the gas-phase reaction InH2(OiPr) → InH3 + Me2CO was studied in transition-state theory on CCSD(T)//PBE0-D3(BJ) (remark: not checked against measurements), where its log10[k∞(200 °C)/s⁻¹] equals 1.3, its log10[k∞(300 °C)/s⁻¹] equals 3.4 and its log10[k∞(400 °C)/s⁻¹] equals 4.8.